{"formula": "Cl-capped silicon (100)-(2×1) surface, one Cl on each atom of the dimers", "case": "reaction Cl* + BuSH → SBu* + HCl (BuSH = butanethiol), 1.18 nm² supercell", "xc": "optB88-vdW//r2SCAN+rVV10", "remark": "not checked against measurements", "reaction energy from the separated reactants to the adsorbed products [eV]": 0.01, "ΔE, separated reactants → separated products [eV]": 0.01, "reaction energy for desorption of the gaseous product [eV]": 0.01}
{"formula": "clean (111) surface of copper", "case": "reaction Hf(OiPr)4 → Hf(OiPr)3* + OiPr* (Hf(OiPr)4 = tetraisopropoxohafnium) at a full inhibitor layer of acetylacetone (enol) (bound by Hacac → C5H7O2* + ½ H2; 2.7 per nm²), 1.48 nm² supercell", "xc": "optB88-vdW//r2SCAN+rVV10", "remark": "not checked against measurements; a product has no bond to the surface, and might desorb; includes a rearrangement of the surface; the inhibitors move aside, over an unknown barrier", "reaction energy from the separated reactants to the adsorbed products [eV]": -1.89}
{"formula": "decomposition of chemisorbed or physisorbed CH2OH to surface-bound HCHO and H on N/Ti-terminated TiN(100)", "xc": "rev-vdW-DF2", "remark": "not checked against measurements", "ΔE_rxn (species adsorbed separately) [eV]": 0.10}
{"formula": "the reaction Mo(HCl)(NH2)Cl* → Mo(NH2)Cl* + HCl* on Mo/N-terminated β-Mo2N(001)", "xc": "RPBE//rev-vdW-DF2", "remark": "this method puts whole depositions too far uphill; the program warned about an electronic state", "ΔE_rxn (species adsorbed separately) [eV]": 0.12}
{"formula": "dissociation step *CNH → *NH + *C on the (10-15) facet of Ru", "xc": "rev-vdW-DF2", "remark": "not checked against measurements", "ΔE_rxn (species adsorbed separately) [eV]": 0.03}
{"formula": "reaction of adsorbed BCl with adsorbed H to form adsorbed HCl and adsorbed B on molybdenum (321)", "xc": "optB88-vdW//rev-vdW-DF2", "remark": "not checked against measurements", "ΔE_rxn (species adsorbed separately) [eV]": 2.01}
{"formula": "OH-terminated amorphous InGaZnO4 (6.9 OH/nm²)", "case": "reaction O-H* + O-GaMe2* → (O)2GaMe* + CH4 (later ligand exchange; following O-H* + GaMe3 → O-GaMe2* + CH4; the grafted Ga is bonded to two O of the surface), 1.16 nm² surface cell", "xc": "RPBE//r2SCAN+rVV10", "remark": "not checked against measurements; one patch of a glass that a learned potential made", "reaction energy to the separated products at the best site found [eV]": -0.24}
{"formula": "amorphous Al2O3 with 7.2 OH per nm²", "case": "reaction Mo(CO)6 → Mo(CO)5* + CO at a full inhibitor layer of hexafluoroacetylacetone (enol) (bound by Hhfac + OH* → C5HO2F6* + H2O; 2.7 per nm²), less one molecule per cell,, 1.11 nm² cell", "xc": "optB88-vdW//r2SCAN+rVV10", "remark": "not checked against measurements; one patch of a glass that a learned potential made; the slab has a lower form", "reaction energy from the separated reactants to the adsorbed products [eV]": 0.96, "ΔE, separated reactants → separated products [eV]": 0.80}
{"formula": "clean InN(10-10)", "case": "reaction Zn (adatom) + In (top layer) → Zn (top layer) + In (adatom) (an adatom's exchange into the top layer), 1.61 nm² cell", "xc": "r2SCAN+rVV10", "remark": "not checked against measurements", "energy of the products relative to the reactants [eV]": -0.67}
{"formula": "Al(CH3CH(CH2)CH3)2(Me-amd)* → Al(CH3CH(CH2)CH3)(Me-amd)* + CH3CH(CH2)CH3* on the Al/Co-terminated CoAl(110) surface", "case": "Me-amd: N,N'-dimethylacetamidinate", "xc": "r2SCAN+rVV10//rev-vdW-DF2", "remark": "this method puts whole depositions too far uphill; the program warned about an electronic state; the slab's lower magnetic state isn't used", "ΔE_rxn (species adsorbed separately) [eV]": -0.64}
{"formula": "reaction Al(N(CH3)2)(Cp)* → Al(N(CH3)2)* + (Cp)* on Al-terminated Al3Ta(110)", "xc": "RPBE//rev-vdW-DF2", "remark": "this method puts whole depositions too far uphill", "ΔE_rxn (species adsorbed separately) [eV]": 0.51}
{"formula": "reaction SiI* → I* + Si* on Mo/Si-terminated tetragonal MoSi2(110)", "xc": "r2SCAN+rVV10//rev-vdW-DF2", "remark": "not checked against measurements", "ΔE_rxn (species adsorbed separately) [eV]": -0.42}
{"formula": "SiH2OH* ⟶ SiHOH* + H* dissociation on the mixed Ru/Si-terminated (110) facet of RuSi (CsCl type)", "xc": "optB88-vdW//rev-vdW-DF2", "remark": "not checked against measurements", "ΔE_rxn (species adsorbed separately) [eV]": 0.32}
{"formula": "amorphous SiO2 with 4.1 OH per nm²", "case": "reaction O-H* + O-SiH(NMe2)2* → (O)2SiH(NMe2)* + HNMe2 (later ligand exchange; following O-H* + SiH(NMe2)3 → O-SiH(NMe2)2* + HNMe2; the grafted Si is bonded to one O of the surface), 1.45 nm² cell", "xc": "HSE06-D3(BJ)//r2SCAN+rVV10", "remark": "not checked against measurements; one patch of a glass that a learned potential made", "reaction energy with products at infinite separation [eV]": 0.30, "ΔE_rxn (adsorbed products, before desorption) [eV]": -0.11, "energy cost of desorbing the gaseous product from the surface [eV]": 0.42}
{"formula": "hydroxylated monoclinic ZrO2(-111), with 4.5 bridging OH per nm²", "case": "reaction [C4H10O3P]H* + Hf(NMe2)4 → [C4H10O3P]Hf(NMe2)3* + HNMe2 (Hf(NMe2)4 = tetrakis(dimethylamido)hafnium) at a full inhibitor layer of butylphosphonic acid (bound by BuPO3H2 + OH* → PC4H10O3* + H2O; 4.5 per nm²), 1.33 nm² cell", "xc": "r2SCAN+rVV10", "remark": "not checked against measurements; a product has no bond to the surface, and might desorb; other bonds change too; the reference layer relaxed to a lower form; the separated products may be too high", "ΔE, separated reactants → separated products [eV]": -0.84}
{"formula": "amorphous Y2Si2O7", "case": "reaction Y-O + H2O → Y-OH + H-O of one molecule with one Y-O bond, at one 2.26 Å bond picked for a low product, with the attacked Y bonded to 8 O, and the leaving O to 1 Si and 2 Y at angles of 98° and 141° to the bond", "xc": "rev-vdW-DF2 on r2SCAN+rVV10 geometries", "remark": "the same calculation in r2SCAN+rVV10 missed its lab check on reaction energies; a learned potential made the glass; other bonds change too; the search is unsure in glasses with a metal; the attacked bond doesn't fully break", "energy change on reaction, starting from the free gas and the gas-free glass (negative when favoured) [eV]": -1.46}
{"formula": "RuH(PF3)* → Ru(PF3)* + H* on the Al-terminated RuAl(100) surface", "xc": "rev-vdW-DF2", "remark": "this method puts whole depositions too far uphill", "ΔE_rxn (species adsorbed separately) [eV]": 0.44}
{"formula": "clean (110) surface of tungsten", "case": "reaction Hf(MeCp)2Me(OMe) → C14H19HfO* + H* (by C-H scission; Hf(MeCp)2Me(OMe) = methoxo(methyl)bis(methylcyclopentadienyl)hafnium) at a full inhibitor layer of butanal (bound by butanal → C4H7O* + ½ H2; 4.0 per nm²), 1.48 nm² supercell", "xc": "rev-vdW-DF2//r2SCAN+rVV10", "remark": "not checked against measurements; a product has no bond to the surface, and might desorb", "reaction energy from the separated reactants to the adsorbed products [eV]": 0.51}
{"formula": "reaction Hacac* → acac* + H* on Al/Rh-terminated RhAl(110)", "case": "Hacac: acetylacetone (enol), acac: acetylacetonate", "xc": "r2SCAN+rVV10//rev-vdW-DF2", "remark": "not checked against measurements", "ΔE_rxn (species adsorbed separately) [eV]": -0.67}
{"formula": "otherwise clean Si0.25Ge0.75(001)-2×1", "case": "reaction H* + H* → H2(g) (recombinative desorption) at neighbouring atoms of two dimers in one row (Si-H and Si-H), 2.51 nm² cell", "xc": "r2SCAN+rVV10", "remark": "not checked against measurements; one random arrangement of the alloy", "reaction energy with products at infinite separation [eV]": 1.81, "ΔE_rxn (adsorbed products, before desorption) [eV]": 1.76, "energy cost of desorbing the gaseous product from the surface [eV]": 0.06}
{"formula": "fragmentation of surface-bound CH3CH into CH3 and CH adsorbates on ZrSi2(021) (Si as the terminating layer, unit cell edges c < a < b)", "xc": "rev-vdW-DF2", "remark": "not checked against measurements", "ΔE_rxn (species adsorbed separately) [eV]": -0.85}
{"formula": "the reaction Al(N(CH3)3)* → Al* + N(CH3)3* on Al/Ni-terminated NiAl(110)", "xc": "optB88-vdW//rev-vdW-DF2", "remark": "this method puts whole depositions too far uphill", "ΔE_rxn (species adsorbed separately) [eV]": 0.32}
{"formula": "a-HfO2 with a surface OH coverage of 6.7 per nm²", "case": "reaction O-H* + Ti(NMe2)4 → O-Ti(NMe2)3* + HNMe2 (Ti(NMe2)4 = tetrakis(dimethylamido)titanium), 1.19 nm² supercell", "xc": "ωB97M-V//r2SCAN+rVV10", "remark": "not checked against measurements; one patch of a glass that a learned potential made; other bonds change too", "reaction energy from the separated reactants to the adsorbed products [eV]": -2.71, "ΔE, separated reactants → separated products [eV]": -1.80, "reaction energy for desorption of the gaseous product [eV]": 0.91}
{"formula": "amorphous HfAl2O5", "case": "reaction Al-O + NH3 → Al-NH2 + H-O of one molecule with one Al-O bond, at one 1.82 Å bond picked as typical, with the attacked Al bonded to 5 O, and the leaving O to 3 Al at angles of 98° and 132° to the bond", "xc": "PBE0-D3(BJ) on r2SCAN+rVV10 geometries", "remark": "the same calculation in r2SCAN+rVV10 missed its lab check on reaction energies; a learned potential made the glass; other bonds change too; the search is unsure in glasses with a metal; the attacked bond doesn't fully break", "energy change on reaction, starting from the free gas and the gas-free glass (negative when favoured) [eV]": 1.44}
{"formula": "clean (111) surface of platinum", "case": "reaction Mo(MeCp)(CO)2(NO) → Mo(MeCp)(CO)2* + NO* (Mo(MeCp)(CO)2(NO) = dicarbonyl(methylcyclopentadienyl)(nitrosyl)molybdenum), 1.07 nm² supercell", "xc": "RPBE//r2SCAN+rVV10", "remark": "not checked against measurements; its electronic state is in doubt", "reaction energy from the separated reactants to the adsorbed products [eV]": -0.84}
{"formula": "the reaction CH3OH* → CH2OH* + H* on N-terminated ε-TaN(10-11)", "xc": "rev-vdW-DF2", "remark": "not checked against measurements", "ΔE_rxn (species adsorbed separately) [eV]": -0.66}
{"formula": "F-terminated Si0.5Ge0.5(100)-(2×1) surface with one F per dimer atom", "case": "etch step (*Ge)(*GeF)(*Si)SiF + F(g) → (*Ge)(*Si)SiF2 + *GeF• (F• breaking the Si-Ge dimer bond, from the Si side), initial bond lengths at one Si site: Si–F 1.59 Å, Si–Si 2.36 Å, Si–Ge 2.39 and 2.47 Å, cell area 1.22 nm²", "xc": "RPBE//r2SCAN+rVV10", "remark": "not checked against measurements; one random arrangement of the alloy", "ΔE_rxn (separated reactants → product) [eV]": -4.01}
{"formula": "clean (110)-oriented InP surface", "case": "reaction Sb (adatom) + P (top layer) → Sb (top layer) + P (adatom) (an adatom's exchange into the top layer), 1.47 nm² surface cell", "xc": "r2SCAN+rVV10", "remark": "not checked against measurements", "energy of the products relative to the reactants [eV]": 0.73}
{"formula": "amorphous MoO3, OH coverage 4.1 nm⁻² (native MoOx model)", "case": "reaction O-H* + Ru(C6H6)(chd) → O-Ru(C6H6)(chd·H)* (Ru(C6H6)(chd) = (benzene)(1,3-cyclohexadiene)ruthenium), 1.46 nm² supercell", "xc": "rev-vdW-DF2//r2SCAN+rVV10", "remark": "not checked against measurements; one patch of a glass that a learned potential made", "reaction energy from the separated reactants to the adsorbed products [eV]": -1.50}
{"formula": "reaction CHCHCHC* → CHCHCH* + C* on the Si-terminated tetragonal WSi2(112) surface", "xc": "rev-vdW-DF2", "remark": "not checked against measurements; the surface itself rearranges", "ΔE_rxn (species adsorbed separately) [eV]": 0.90}
{"formula": "carbon-doped oxide (SiCOH) with two CH3 for every three Si (amorphous Si27C18O45H54 model)", "case": "reaction Si-O + NH3 → Si-NH2 + H-O of one molecule with one Si-O bond, one site chosen for a low-lying TS, d(Si–O) = 1.63 Å, ∠Si–O–Si = 126°, 4 O on the attacked Si, 2 Si on the leaving O", "xc": "rev-vdW-DF2 on r2SCAN+rVV10 geometries", "remark": "the same calculation in r2SCAN+rVV10 missed its lab check on reaction energies; the glass is a bond-switching model", "energy change on reaction, starting from the free gas and the gas-free glass (negative when favoured) [eV]": 0.13}
{"formula": "NH2/NH-terminated amorphous Si3N4 (4.3 NH2/nm², 4.3 NH/nm²)", "case": "reaction [C4H10N]H* + RuO4 → [C4H10N]ORuO2(OH)* at a full inhibitor layer of butylamine (bound by BuNH2 → C4H11N*; 1.7 per nm²), less one molecule per cell,, 1.16 nm² supercell", "xc": "rev-vdW-DF2//r2SCAN+rVV10", "remark": "not checked against measurements; its edge-sharing tetrahedra may be unusually reactive; one patch of a glass that a learned potential made; the slab has a lower form", "reaction energy from the separated reactants to the adsorbed products [eV]": -1.81}